a mean-field microkinetic model on optB88-vdW//rev-vdW-DF2 (worse than guessing on published processes) gives thermal ALD of PtSi on Si-terminated PtSi(011) (axes b < a < c) from Pt(CH3)3Cp, then SiH2I2 (doses: 10 Pa for 2 s then 100 Pa for 10 s, with 5 s purges) (remark: this model missed its lab check; the model has no sink for the precursor's carbon, so any that stays limits growth; some by-products' volatility is assumed; no growth of PtSi, with solid SiC favoured; that may be false, as this functional puts deposition too far uphill) a net growth per cycle of platinum at a deposition temperature of 100 °C of 0.00 atoms/nm² and a net growth per cycle of silicon at a deposition temperature of 100 °C of 0.00 atoms/nm².